Simulation summary

We ran DFT-r2SCAN on an O atom (bonded to 1 In and 3 Zn; 3.93 Å from the defect) at interstitial H (charge -1; as H on metal; nearest metals Zn at 1.7 Å, Zn at 1.8 Å, Zn at 2.8 Å, Zn at 3.1 Å and In at 3.5 Å) in amorphous In-Zn oxide (In:Zn = 1:1) (remark: such values missed their lab check; a learned potential made the glass; usually not the lowest form at this charge) and found that its ¹⁷O quadrupolar coupling constant C_Q is -2.03 MHz and its η_Q is 0.77.

When Br-for-NH2 exchanged AlN(10-10) at 2.2 per nm², with one NH2 on each top Al and one H on each top N before the exchange (A = 0.93 nm² per surface cell) is calculated with r2SCAN+rVV10, the highest occupied state of the slab's upper half relative to the vacuum level is -5.96 eV and the lowest unoccupied eigenvalue of the upper half of the slab, aligned to the vacuum level is -1.59 eV.

We ran r2SCAN+rVV10 on 4H-SiC(000-1)–H (one H per topmost C) after Cl substitution at 12.2 sites per nm² (A = 0.98 nm² per surface cell) (remark: a rebuilt layer, which a real surface needn't reach; from a provisional projection; on the hexagonally stacked one of this polytype's two terraces) and found that its average Cl–Si ICOHP of added Cl bonded to 1 Si is -8.11 eV and its mean Cl-Si bond order (ICOBI) for added Cl bonded to 1 Si is 0.93.

When an O atom (neighbours Ga at 1.81 Å (which has 4 O), Ga at 1.86 Å (4 O), Zn at 1.91 Å (4 O)) in amorphous GaZnO_x (Ga/Zn = 2/1) (quenched structure 7, no defects, broadening of 1 eV, energy axis shifted so the ZnO peak matches experiment) is calculated with r2SCAN with a full core hole (remark: such values missed their lab check; a learned potential made the glass), the E_onset (O K-edge, σ = 0.25 Mb) is 533.21 eV, the normalized first moment of the O K-edge XAS spectrum over 528–548 eV is 538.65 eV, the energy position of peak 1 of 2 in the O K-edge X-ray absorption near-edge structure is 536.1 eV and the absorption peak position E_peak at the O K edge (peak 2 of 2) is 539.8 eV.

We ran HSE06//r2SCAN+rVV10 on initially bare GaN(10-10), after replacing 2 N by 3 O at 4.1 places per nm² (0.99 nm² cell) and found that its shift of the vacuum level from the unmodified surface, relative to the potential deep in the slab is 1.37 eV.

When gadolinium replacing hafnium paired with a vacancy of oxygen at the 180-degree domain wall on (100) in polar orthorhombic (Pca21) Hf0.5Zr0.5O2 (tetragonal pattern reversed, polar layers in register, cations ordered in planes alternating along c, charge +1, defect at (0, 0, 0) and (0.25, -0.25, 0.25) of the non-polar parent cell, 3-fold O site, one defect per 51 Å² of wall, wall moving with O crossing the cation plane) is calculated with PBEsol on r2SCAN+rVV10 geometries (remark: not checked against measurements), the DW migration barrier, defect-free, same wall area is 0.116 eV.

When Ru on Ba's site in rhombohedral BaTiO3 in R3m is calculated with DFT-r2SCAN (remark: the spin is unsure), the number of singly occupied orbitals in the +4 charge state is 0.0, the number of singly occupied orbitals in the +2 charge state is 2, the number of singly occupied orbitals in the +1 charge state is 1, the number of singly occupied orbitals in the 0 charge state is 0.0, the number of singly occupied orbitals in the -1 charge state is 1 and the number of singly occupied orbitals in the -2 charge state is 0.0.

When the reaction SiH2I2* → SiH2I* + I* on Ni-terminated δ-Ni2Si(100) (axes b < a < c) precovered with 13.4 Si per nm² (1.05 nm² cell) is calculated with harmonic transition-state theory on RPBE//rev-vdW-DF2 (remark: the surface itself rearranges; the saddle is mainly another motion than the bond's breaking; the reactant is unbound in this method, so this means little), the 200 °C forward rate constant, log10(k/s⁻¹) is 8.7, the 300 °C forward rate constant, log10(k/s⁻¹) is 9.3 and the 400 °C forward rate constant, log10(k/s⁻¹) is 9.8.

When Ti in place of one Ta atom 0.9 Å below the N-terminated ε-TaN(10-11) surface is calculated with rev-vdW-DF2 (remark: this method missed its lab check on pure metals), the substitutional formation energy E_form (Ti supplied by solid titanium, Ta removed to solid tantalum) is -0.79 eV and the seg. energy (ref. like site at depth 3.3 Å, negative favors this site) is -0.07 eV.

We ran HSE06 ΔSCF on r2SCAN+rVV10 geometries on an S atom (in SH; bonded to H, and to Ti of the surface; accepting an H bond from O) of the adsorbed product of the step OH* + H2S → SH* + H2O on OH-terminated anatase TiO2(001) (4.7 terminal OH nm⁻²) (coverage 0.78 × 10¹⁴ cm⁻²) (remark: its lab check passed, but had no case like this; the real surface's full reconstruction is left out; the product may have lower forms) and found that its S 2p3/2 core ionization energy (relative to the vacuum level of the surface with no adsorbate, calibrated using one experimental peak) is 167.50 eV.

When a single B adatom on the Ta(100) surface is calculated with RPBE (remark: not checked against measurements), the energy change on adsorbing an isolated atom on the surface (negative if bound) is -6.997 eV.

We ran r2SCAN with HSE06 band edges on Si in an interstitial position in MgZn7Se8 in F-43m (atomically ordered alloy, growth limit most favourable to defect formation, silicon chemical potential of 0 eV measured from the element) (remark: a lower state may be missing; not checked against measurements) and found that its formation energy in the +2 charge state with the Fermi level at the valence band maximum is 1.25 eV, its formation energy in the +1 charge state with the Fermi level at the valence band maximum is 2.69 eV, its formation energy in the 0 charge state with the Fermi level at the valence band maximum is 4.08 eV, its formation energy in the -1 charge state with the Fermi level at the valence band maximum is 6.49 eV, its formation energy in the -2 charge state with the Fermi level at the valence band maximum is 9.01 eV and its midgap formation energy is 3.75 eV.

We ran PBEsol on HSE06 geometries on Zn on Ga's site next to interstitial H in zinc-blende GaP in F-43m (charge -1, spin 1/2, about Cs symmetry, nucleus: H with 1 P at 1.51 Å, part of the defect, 4.08 Å from the atom with the most spin) (remark: this charge is never the stable one) and found that its A_iso(¹H) is 324 MHz, its ¹H dipolar hyperfine coupling T (A∥ = a_iso + 2T) is 1.27 MHz and its net spin within the atom's Voronoi cell is 0.179 electrons.

When an N atom (bonded to 2 C and Hf) of intact adsorbed Hf(NEtMe)4 on bare Mo(110) (coverage 0.65 per nm²) is calculated with r2SCAN ΔSCF on r2SCAN+rVV10 geometries (remark: not checked against measurements; the hole is probably overscreened in this small cell; a charge-transfer final state, so the main line may lie higher), the core-level N 1s binding-energy shift (relative to N bonded to 2 C and Hf in gaseous Hf(NEtMe)4, after adding the adsorbate-free surface's work function) is 0.03 eV and the final-state (screening) part of the N 1s shift (relative to N bonded to 2 C and Hf in gaseous Hf(NEtMe)4, after adding the adsorbate-free surface's work function) is -1.60 eV.

We ran binary-encounter-Bethe (BEB) theory on G0W0 levels//ωB97X-D3(BJ) on gaseous Cp (name: cyclopentadienyl radical) (remark: not checked against measurements) and found that its electron energy E_max at peak ionization cross section is 72 eV.

We ran DFT-r2SCAN on the N_O substitutional defect near the Al2O3/Al0.25Ga0.75N(0001) interface (4.7 Å inside the a-Al2O3 layer, measured from interface 1 with the Ga-face (0001) of Al0.25Ga0.75N, site bonded to 3 Al atoms) (remark: one site in one model; the glass itself may hold the carrier; includes a wider rearrangement of the stack; the same calculation in HSE06 missed its lab check) and found that its +2/0 trap level above the Al0.25Ga0.75N valence band edge is 0.34 eV.